Hf2Sn3Se10 in C2/m, sheet, 1 layer by HSE06+D3(BJ) (remark: doubtful) -> electron affinity (EA) 6.0 eV
CdPSe2S in C2/m, sheet, 2 layers by r²SCAN+D3(BJ)-ATM -> electron affinity (EA) 4.1 eV
CaPb2Te3(010) slab in Immm, t_film = 12.8 Å by DFT-LDA -> electron affinity (EA) 3.6 eV
TlCdSb, (010) thin film, thickness of about 10 Å, with substitution of the outermost Tl by In by hybrid DFT (HSE06) -> electron affinity (EA) 3.8 eV
BaPdO3(10-10) slab in P63mc, t_film = 9.8 Å by DFT (r2SCAN) -> electron affinity (EA) 2.2 eV
BeHg2Te3 in Cmc21, (100) surface, 19.6 Å film by DFT (r2SCAN) -> electron affinity (EA) 4.0 eV
ZnMoO4 in P2/c, (110) surface, 3.6 Å film by TASK -> electron affinity (EA) 3.6 eV
Rb4Hg2O(010) slab in C2/m, t_film = 8.5 Å by r²SCAN+D3(BJ)-ATM (remark: doubtful: the cells may differ in a second way, such as a distortion that only some of them made, so their differences needn't come from the stated change) -> electron affinity (EA) 1.7 eV
MgCd2Se2Te in P3m1, (11-20) surface, 4.4 Å film by rMS-RPBEl -> electron affinity (EA) 3.1 eV
ordered Mg0.5Hg0.5I(11-20) slab in R-3m, t_film = 8.2 Å by DFT (PBEsol) (remark: doubtful: the cells may differ in a second way, such as a distortion that only some of them made, so their differences needn't come from the stated change) -> electron affinity (EA) 3.2 eV
CsHg2GaTe4(001) slab in I222, t_film = 18.9 Å by hybrid DFT (HSE06) -> electron affinity (EA) 3.6 eV
CsNa2H3 in Immm, (010) surface, 9.5 Å film by mBEEF -> electron affinity (EA) 0.8 eV
MgHg3ZnTe5 in R3m, (11-20) surface, 9.1 Å film by hybrid DFT (HSE06) -> electron affinity (EA) 3.8 eV
lanthanum lutetium oxide(11-20) slab in P3m1, t_film = 5.6 Å by DFT (r2SCAN) -> electron affinity (EA) 1.2 eV
InSbGeTe4, isolated sheet by DFT (PBEsol) (remark: doubtful) -> electron affinity (EA) 4.4 eV
YTlGeBr6, (11-20) thin film, film thickness ~14 Å, plane indexed on the ordered lattice, Cl replacing the outermost Br atoms by DFT-LDA -> electron affinity (EA) 3.4 eV
Ag2SnSe2Te in Cmc21, (010) surface, 7.5 Å film by hybrid DFT (HSE06) -> electron affinity (EA) 4.1 eV
Rb2VSe5(001) slab in C2, t_film = 9.8 Å by hybrid DFT (HSE06) (remark: not the ground state; doubtful: the cell isn't fully relaxed) -> electron affinity (EA) 3.4 eV
ordered In0.5Ga0.5Se in Pmm2, isolated sheet, 1-layer slab by r²SCAN+D3(BJ) -> electron affinity (EA) 3.9 eV
YAgS2(100) slab in C2/m, t_film = 13.0 Å by hybrid DFT (HSE06) -> electron affinity (EA) 2.4 eV
Ni2PtF8(100) slab in C2/m, t_film = 9.2 Å by HISS (remark: not the ground state) -> electron affinity (EA) 4.5 eV
ordered Cd0.5Zn0.5S(110) slab in I-42d, t_film = 7.9 Å by rMS-RPBEl -> electron affinity (EA) 3.6 eV
InGa4AlSb6(010) slab in Cm, t_film = 13.1 Å by hybrid DFT (HSE06) -> electron affinity (EA) 3.7 eV
NaAcTe2(11-20) slab in R-3m, t_film = 7.1 Å by DFT (r2SCAN) -> electron affinity (EA) 2.8 eV
Ti2HgBr4(010) slab in C2/m, t_film = 8.6 Å by MS0 -> electron affinity (EA) 3.8 eV
CdHfF6, (001) thin film, roughly 8 angstroms thick by optPBE-vdW -> electron affinity (EA) 4.8 eV
ordered CuIn0.5Al0.5Se2(100) slab in I-42m, t_film = 14.2 Å by DFT (PBEsol) -> electron affinity (EA) 4.2 eV
ordered Ga0.5Al0.5As0.5Sb0.5(11-20) slab in R3m, t_film = 8.4 Å by HSE03 -> electron affinity (EA) 3.9 eV
SrN6(010) slab in Fddd, t_film = 14.4 Å by TPSS -> electron affinity (EA) 1.9 eV
Al5NP3As(010) slab in Imm2, t_film = 5.7 Å by HSE12 -> electron affinity (EA) 4.9 eV
InGa2As2Sb(100) slab in Imm2, t_film = 4.2 Å by HSE03 -> electron affinity (EA) 3.5 eV
Zn2STe in R3m, (11-20) surface, 4.0 Å film by DFT (r2SCAN) -> electron affinity (EA) 2.8 eV